Simulation summary

Within PBE0, cryolite (Na3AlF6) is found to have a magnetization M of 0.00 Bohr magnetons per atom.

Within GGA-PBE, MoMn (Pm-3m) is found to have a V/N of 13.5 Å3/atom.

Rb3BiBr6 (R-3c) was studied in GGA-PBE, where its enthalpy of formation equals -1.41 eV atom⁻¹.

InTaI6 (R-3) was studied in r²SCAN, where its mass density equals 5.23 g/cc, its E_hull (compound itself excluded from the hull) equals 78 meV per atom and its atomization energy per atom equals 2.76 eV atom⁻¹.

La4O4Te3I4 (P2) was studied in HSE, where its calculated direct gap E_g^dir equals 1.84 eV.

LaTa8N (I4mm) was studied in r²SCAN, where its V/N equals 19.0 Å3/atom.

NiMnO2 (R-3m) was studied in r2SCAN+U, where its V/N equals 10.0 Å3/atom.

Within r2SCAN+U, Bi2FeAlO6 (Pc) is found to have an enthalpy of formation of -1.93 eV atom⁻¹.

Within r²SCAN, Ni5Be2Al (P4/mmm) is found to have a V/N of 9.8 Å3/atom.

CsBiS2 (R-3m) was studied in r2SCAN+rVV10, where its mass density equals 5.60 g/cc and its atomization energy per atom equals 3.30 eV atom⁻¹.

CsPbSb (Imm2) was studied in r2SCAN+rVV10, where its magnetization M equals 0.00 Bohr magnetons per atom.

Within r2SCAN+D4, Ir3Se2I5 (P-1) is found to have an enthalpy of formation of -0.20 eV atom⁻¹.

Zr3CP (Cmcm) was studied in r²SCAN, where its bulk modulus B_0 equals 165 GPa.

K2RuCuAs2 (P-4m2) was studied in r²SCAN, where its bulk modulus B_0 equals 31 GPa.

InOBr (Pmmn) was studied in rev-vdW-DF2, where its mass density equals 5.37 g/cc and its E_hull (compound itself excluded from the hull) equals -1 meV per atom.

SrIrAl4Si2 (P4/mmm) was studied in GGA-PBE, where its mass density equals 4.91 g/cc, its E_hull (compound itself excluded from the hull) equals -52 meV per atom, its atomization energy per atom equals 4.52 eV atom⁻¹ and its density of states at the Fermi energy equals 0.22 per eV per atom.

Within GGA-PBE, Fe2Hf3Ta2O13 (Cm) is found to have a calculated direct gap E_g^dir of 0.07 eV.

Within r²SCAN, EuB2O3F2 (P31m) is found to have a V/N of 9.9 Å3/atom.

Within r²SCAN, Ni3SnN (Pm-3m) is found to have a calculated energy band gap of 0.00 eV.

Mn3F8 (C2/m) was studied in r2SCAN+U+rVV10, where its magnetization M equals 0.00 Bohr magnetons per atom.

NdScSb (I4/mmm) was studied in GGA-PBE (remark: 4f moments left out), where its largest atomic magnetic moment equals 0.34 Bohr magnetons, its magnetisation μ_0M equals 0.00 T, its absolute DOS spin polarization at E_F equals 0.0 % and its E(lowest non-FM order) − E(FM) equals -1 meV per magnetic atom.

Within r2SCAN+U+rVV10, Ti3VO6 (C2) (remark: the magnetic order is undecided) is found to have a magnetization M of 0.00 Bohr magnetons per atom.

CeIBr2 (Cmcm) was studied in r2SCAN+U, where its rigidity modulus equals 9 GPa and its Young's modulus E equals 23 GPa.

Within GGA-PBE, Si3B4O12 (P1) is found to have a magnetization M of 0.00 Bohr magnetons per atom.